* In2Ga4P3Bi3 (P3m1): DFT-r2SCAN volumetric mass density 6.123 g cm⁻³, nearest-neighbor distance averaged over all atoms 2.532 Å, cell parameter a 4.259 Å, unit-cell edge length c 21.21 Å, mean bond length between the Bi site and its 4 nearest neighbours 2.739 Å